First-principles data

Compound	Symmetry	Case	Functional	Remark	Result
rhombohedral In2Al2P3As	R3m, #160	under biaxial strain of +1.5% in the (0001) plane	GFN1-xTB (tight binding)	-	strain energy E_s 3.758 meV per atom; average in-plane normal stress (+ tensile, − compressive) 1.655 GPa
Ta5NbN6	P-62m	-	PET-OMat-S (machine-learned potential)	-	enthalpy of formation -1.1 eV atom⁻¹
cubic LiScNiSi	F-43m, #216	under biaxial strain of +1.2% in the (001) plane	BLYP	doubtful: the differences between the cells may be largely numerical noise or rounding; without LO-TO splitting	highest optical phonon frequency at Γ 420 1/cm
rhombohedral SrSnF6	R-3m, #166	-	DFT-r2SCAN	-	volume 14 Å³/atom